Computed values

monoclinic Ga₂Rb₂SeS₃ [Cm] by r²SCAN+rVV10 -> magnetization M 0.00 Bohr magnetons per atom
tetragonal CuLi₃H₅ [P4/mbm] by r2SCAN -> magnetization M 0.00 Bohr magnetons per atom
tetragonal ZnLi₂GeSe₄ [I-4] by r²SCAN+rVV10 -> calculated band gap volume deformation potential -0.09 eV, band gap pressure coefficient 2.2 meV per GPa, calculated hydrostatic deformation potential of the lowest direct gap (dE_g^dir/dlnV) -2.17 eV
orthorhombic Sn₅Cs₂Br₁₂ [Cmmm] by r²SCAN+rVV10 -> calculated direct band gap 0.91 eV
monoclinic OsFeSr₂O₆ [P2₁/c] by r2SCAN -> calculated energy gap 0.82 eV
rhombohedral InLaTe₂ [R-3m] by r²SCAN+rVV10 -> V/N 36.5 Å^3/atom
Cr2IrN [P63/mmc] by r2SCAN -> formation energy per atom -0.48 eV atom⁻¹
orthorhombic tetraarsenic triselenide (As₄Se₃) [Pnma] by r²SCAN+D4 -> magnetization M 0.00 Bohr magnetons per atom